Simulation summary

Q: What does transition-state theory on optB88-vdW//r²SCAN+rVV10 (no better than guessing on published processes) give for the initial uptake of MoO2Cl2 after the inhibitor acetylacetone (enol) (100 Pa; a layer with a one-molecule gap in each cell wherever it stays) on TiN(111) bearing a full monolayer of O on the next N sites, one third of them capped with H, vs. amorphous HfO2 at 6.7 OH/nm² (under 10 Pa of precursor) (remark: r2SCAN+rVV10 missed its lab check on sticking probabilities; first steps on ideal surfaces, not a film's selectivity; one patch of a glass that a learned potential made; the limits are for a further step that takes 1 s or no time; this approach missed its lab check on selectivity; uptake on HfO2 is rough; uptake on oxidised TiN is rough)?
A: The lower limit of log10 of the uptake rate on oxidised TiN over that on HfO2 (250 °C) is -1.2 and the upper limit of log10 of the uptake rate on oxidised TiN over that on HfO2 (250 °C) is 0.0.